DFT results

- Nb2CAs MAX phase: DFT-PBEsol density of states within about 0.4 eV of the Fermi energy 0.353 states/eV per atom
- La2Pd2ZnSn in Pc: DFT-PBEsol unit-cell parameter a 5.946 angstrom, b-axis lattice constant 5.867 angstrom, length of lattice vector c 8.604 angstrom
- TiSiC2 in P3m1, neutral Si vacancy (V_Si), 36-atom supercell: DFT-PBEsol mean radial displacement of the defect's first coordination shell (positive outward) -0.673 angstrom, maximum displacement of a host atom from its unrelaxed position 1.764 angstrom
- Li4InGa3Se8 in R3m: optB88-vdW (remark: doubtful: it includes the strain energy of another functional's geometry) E_f -0.84 eV atom⁻¹
- B3PAsSb in P3m1, (11-20) surface, 6.8 Å film: DFT (LDA) surface energy γ 1.52 J m-2
- MoSiC2 in P63mc: DFT-PBEsol lowest Γ-point phonon frequency excluding acoustic modes (imaginary reported as negative) 75.28 cm⁻¹
- monoclinic cadmium orthotellurate, In replacing Cd (In_Cd) (7-fold site), 8.33% In substitution: DFT-PBEsol unit-cell parameter a 5.531 angstrom, b-axis lattice constant 5.671 angstrom, length of lattice vector c 9.825 angstrom, average bond length at the dopant site (7 nearest neighbors) 2.341 angstrom, atomic volume change ΔΩ/Ω_0 0.964 %
- C40 TaSi2 in P6422, (0001) surface, 10.9 Å film: vdW-DF2 (remark: doubtful: it includes the strain energy of another functional's geometry) surface energy γ 1.89 J m-2
- TiTaSi4 in Amm2, (010) surface, 3.5 Å film: DFT-PBEsol density of states within about 0.2 eV of the Fermi energy 0.973 states/eV per atom
- ZrTiN2 in R-3m, (11-20) surface, 4.7 Å film: DFT-PBEsol density of states within about 0.2 eV of the Fermi energy 0.534 states/eV per atom
- Nb2OC in Imm2: SevenNet-0 (machine-learned potential) bulk modulus 254 GPa
- Hf2TaS2Se4 in Cm, sheet, 2 layers: PBE+D3(BJ) cleaving energy 0.49 J m-2
- Sn2TeS2Se in Cm: DFT-r2SCAN (remark: doubtful: it includes the strain energy of another functional's geometry) mixing energy relative to Sn2S3Se and Sn2Te3Se in the Cm structure 16.42 meV atom⁻¹
- Mn (manganese metal) in P4132, (001) surface, 5.9 Å slab: DFT-PBE (remark: doubtful) density of states within about 0.2 eV of the Fermi energy 1.514 states/eV per atom
- KSnAs, film, in (10-10) orientation,, t ≈ 7 Å, outermost As atoms replaced with Bi: DFT-PBEsol computed E_gap 0.00 eV
- Si3Ge2Sn in P3m1, (11-20) surface, 8.1 Å film, hydrogen-capped: DFT-PBEsol valence band maximum below the vacuum level 4.59 eV